First-principles data

Task: estimate the DFT (r2SCAN) result for an O vacancy near the interface of SiO2 on the ±c polar faces of 4H-SiC (5.6 Å into the amorphous SiO2 from interface 2, the C face, (000-1), of 4H-SiC against SiO2, total charge 0, reaction: Si-Si + H2O → Si-OH + H-Si) (remark: one path at one site in one model; an end point may not be fully relaxed; not checked against measurements).
Answer: energy of the initial state relative to the neutral site alone and H2O in the gas -0.10 eV, energy of the transition state relative to the neutral site alone and H2O in the gas 1.79 eV and energy of the final state relative to the neutral site alone and H2O in the gas -1.39 eV

Q: What does RPBE give for regular Al–O bond, near-interface, SiO2 on Al0.25Ga0.75N polar faces (0.1 Å into the amorphous SiO2 from interface 1, the metal face, (0001), of Al0.25Ga0.75N against SiO2, total charge 0, reaction: Al-O + H2O → Al-OH + H-O) (remark: one path at one site in one model; may include a change elsewhere in the stack; not checked against measurements)?
A: The energy of the initial state relative to the neutral site alone and H2O in the gas is -1.29 eV, the energy of the transition state relative to the neutral site alone and H2O in the gas is 0.98 eV and the energy of the final state relative to the neutral site alone and H2O in the gas is 0.81 eV.